Simulation summary

At the HSE06 level, Ge on Hf's site near the interface of monoclinic HfO2(001) on amorphous SiO2 (site 0.5 Å inside monoclinic HfO2, counted from interface 2, coordinated to 7 O) (remark: one site in one model; this method missed its lab check) shows an effective correlation energy U (charge -1) of -0.81 eV.
According to HSE06, a Si vacancy near the SiO2/4H-SiC interface on the polar faces (model 3) (0.6 Å into 4H-SiC from interface 1, the Si face (0001) against SiO2, site bonded to 3 C + 1 O) (remark: one site in one model; the defect moves or rebonds away from this site; includes a wider rearrangement of the stack; this method missed its lab check) has an effective correlation energy U (charge -1) of -0.31 eV.
According to HISS, oxygen interstitial defect in amorphous In-Ga-Zn oxide of metal composition In:Ga:Zn = 3:1:1 (site hosting a peroxo group at defect charge 0, one O having Zn and In neighbors at 1.99 and 2.18 Å respectively, its partner three In at 2.15, 2.24 and 2.64 Å) (remark: a learned potential made the glass; not checked against measurements, and a related check on crystals missed; a single hole may be bound too weakly; one site in one model; includes a lasting rearrangement of the glass) has an effective correlation energy U of -1.19 eV.
At the DD-PBE0 level, N_O in amorphous In-Ga-Zn-O (In:Ga:Zn = 2:3:1) (oxygen site, original nearest neighbors: Ga 1.98 Å, In 2.14 Å, In 2.20 Å, In 2.28 Å) (remark: a learned potential made the glass; not checked against measurements, and a related check on crystals missed; a single hole may be bound too weakly; one site in one model) shows an effective correlation energy U of -1.89 eV.
According to r²SCAN, vacant Ga site near the interface of pseudomorphic Al0.5Ga0.5N on GaN(0001) (Al0.5Ga0.5N side of interface 2, which is the N-polar (000-1) face of GaN, 1.0 Å in, 4 N nearest neighbours) (remark: one site in one model; a broken-symmetry spin state; the same calculation in HSE06 missed its lab check) has an effective correlation energy U (charge 0) of 0.88 eV.
According to r²SCAN, V_O near the Al2O3/GaAs(001) interface (As-terminated GaAs) (4.0 Å into the amorphous Al2O3 from interface 1, the upper (001) face of GaAs terminated in arsenic, at a site bonded to 3 aluminum atoms) (remark: one site in one model; not converged with the cell's size; a lower structure may be missing; the same calculation in HSE06 missed its lab check) has an effective correlation energy U (charge +1) of -0.77 eV.
According to HISS, oxygen interstitial close to the amorphous HfO2/amorphous In3GaZn2O8 interface (site 0.5 Å deep on the a-In3GaZn2O8 side of interface 2, coordination 1 Hf + 1 O + 2 Zn for q = 0, 2 Hf + 1 Zn for q = -2) (remark: one site in one model; includes a wider rearrangement of the stack; the defect moves or rebonds away from this site; the same calculation in HSE06 missed its lab check) has an effective correlation energy U (charge -1) of -1.25 eV.
According to HISS, interstitial O near the HfO2/Si(001) interface (0.9 Å into the amorphous HfO2 from interface 2, the lower (001) face of Si against HfO2, bonded to 1 Hf + 1 Si at charge 0, bonded to 1 Hf + 1 Si at charge -2) (remark: one site in one model; its rebonding leaves an atom further out short of a bond; the defect moves or rebonds away from this site; the same calculation in HSE06 missed its lab check) has an effective correlation energy U (charge -1) of -3.25 eV.
At the TASK level, interstitial O near the interface of amorphous SiO2 on amorphous InGaZnO4 (4.7 Å into the amorphous InGaZnO4 from interface 1, bonded to 1 In + 1 O + 1 Zn at charge +2, bonded to 1 Ga + 1 In + 1 Zn at charge -2) (remark: one site in one model; not converged with the cell's size; its depth differs with its charge; the same calculation in HSE06 missed its lab check) shows an effective correlation energy U (charge +1) of 0.80 eV and an effective correlation energy U (charge 0) of 1.03 eV.
According to r²SCAN, V_O near the orthorhombic Hf0.5Zr0.5O2(100)/amorphous Al2O3 interface (in orthorhombic Hf0.5Zr0.5O2, 2.8 Å from interface 2, at a mixed 2Hf/2Zr coordinated site) (remark: one site in one model; the same calculation in HSE06 missed its lab check) has an effective correlation energy U (charge +1) of 0.16 eV, an effective correlation energy U (charge 0) of 1.14 eV and an effective correlation energy U (charge -1) of 0.31 eV.
According to HSE06, V_As near the Al2O3/As-terminated In0.5Ga0.5As(001) interface (3.8 Å into the In0.5Ga0.5As from interface 1, the upper As-terminated (001) face of In0.5Ga0.5As against Al2O3, site bonded to 2 Ga + 2 In) (remark: one site in one model; includes a wider rearrangement of the stack; not converged with the cell's size; this method missed its lab check) has an effective correlation energy U (charge 0) of -0.22 eV and an effective correlation energy U (charge -1) of 0.41 eV.
According to HSE06, V_Ge close to the interface between pseudomorphic Ge and Si(001) (0.7 Å into the Ge from interface 1, at a site bonded to 2 Ge + 2 Si) (remark: one site in one model; this method missed its lab check) has an effective correlation energy U (charge -1) of 0.20 eV.
At the HSE06 level, a near-interface Si vacancy in SiO2/Si0.5Ge0.5(001) with the Si0.5Ge0.5 strained to match Si (7.9 Å deep in Si0.5Ge0.5 from interface 1, site coordinated by 2 Ge and 2 Si) (remark: one site in one model; the defect moves or rebonds away from this site; this method missed its lab check) shows an effective correlation energy U (charge -2) of 0.53 eV.
At the TASK level, interstitial Si near the interface of HfO2/SiO2 on Si(001) (2.6 Å into the amorphous SiO2 from interface 1, the upper (001) face of Si against SiO2, bonded to 2 O at charge +2, bonded to 1 O + 2 Si at charge -2) (remark: one site in one model; includes a wider rearrangement of the stack; the defect moves or rebonds away from this site; its depth differs with its charge; the same calculation in HSE06 missed its lab check) shows an effective correlation energy U (charge +1) of -0.70 eV.
According to TASK, interstitial H near the interface of SiO2 on Si(111) (0.8 Å into the amorphous SiO2 from interface 2, bonded to 1 O at charge +1, bonded to 1 Si at charge -1) (remark: one site in one model; its rebonding leaves an atom further out short of a bond; the same calculation in HSE06 missed its lab check) has an effective correlation energy U (charge 0) of 0.26 eV.
At the HSE06+D3(BJ) level, interstitial H near the interface of amorphous HfO2 on monolayer WSe2 (5.3 Å into the amorphous HfO2 from interface 1, bonded to 1 O at charge +1, bonded to 3 Hf at charge -1) (remark: one site in one model; its depth differs with its charge; this method missed its lab check) shows an effective correlation energy U (charge 0) of -3.52 eV.
At the r²SCAN level, V_In near the Al2O3/In-terminated InP(001) interface (1.2 Å into the InP from interface 1, the upper cation-terminated (001) face of InP against Al2O3, site bonded to 2 O + 2 P) (remark: one site in one model; the defect moves or rebonds away from this site; includes a wider rearrangement of the stack; not converged with the cell's size; the same calculation in HSE06 missed its lab check) shows an effective correlation energy U (charge 0) of -0.24 eV.
At the TASK level, Zn-on-Al substitutional defect near the amorphous Al2O3/amorphous In3GaZn2O8 heterointerface (at a depth of 0.3 Å in amorphous In3GaZn2O8 from interface 1, 5-fold coordinated by O) (remark: one site in one model; involves a charge at which the stack's own anions bond to each other; not converged with the cell's size; the same calculation in HSE06 missed its lab check) shows an effective correlation energy U (charge 0) of 0.38 eV.
According to HSE06 (relaxed in HSE06), interstitial O in amorphous Ga-Zn oxide (Ga:Zn = 1:1) (mean over sites) (remark: a learned potential made the glass; not checked against measurements, and a related check on crystals missed) has an effective correlation energy U of -0.62 eV.
According to HSE06, indium interstitial close to the amorphous HfO2/amorphous InGaZn4O7 interface (2.7 Å into the amorphous HfO2 from interface 1, bonded to 5 O at charge +3, bonded to 2 Hf + 3 O at charge +1) (remark: one site in one model; not converged with the cell's size; this method missed its lab check) has an effective correlation energy U (charge +2) of -2.05 eV.
At the HISS level, interstitial O near the HfO2/Ge(001) interface (0.5 Å into the Ge from interface 1, the upper (001) face of Ge against HfO2, bonded to 2 Ge at charge +2, bonded to 1 Ge + 1 Hf at charge -2) (remark: one site in one model; includes a wider rearrangement of the stack; the defect moves or rebonds away from this site; not converged with the cell's size; its depth differs with its charge; the same calculation in HSE06 missed its lab check) shows an effective correlation energy U (charge 0) of 1.67 eV and an effective correlation energy U (charge -1) of -1.42 eV.
At the HSE06 level, an N vacancy near the interface of Si3N4 on the polar faces of GaN (1.4 Å into the GaN from interface 1, the Ga face, (0001), of GaN against Si3N4, at a site bonded to 4 Ga) (remark: one site in one model; a lower state of another sort isn't counted; this method missed its lab check) shows an effective correlation energy U (charge 0) of 0.18 eV.
At the HSE06 level, vacant Ga site near the interface of pseudomorphic Al0.25Ga0.75N on GaN(0001) (3.6 Å into GaN from interface 1, Ga-face GaN (0001) / Al0.25Ga0.75N, 4-fold N coordination) (remark: one site in one model; the defect moves or rebonds away from this site; includes a wider rearrangement of the stack; this method missed its lab check) shows an effective correlation energy U (charge +3) of 0.78 eV.
At the HSE06+D3(BJ) level, an O vacancy near the interface of amorphous Al2O3 on monolayer MoS2 (2.6 Å into the amorphous Al2O3 from interface 2, at a site bonded to 3 Al) (remark: one site in one model; a nearby site is lower; a lower state of another sort isn't counted; not converged with the cell's size; a lower structure may be missing; this method missed its lab check) shows an effective correlation energy U (charge +1) of 0.31 eV.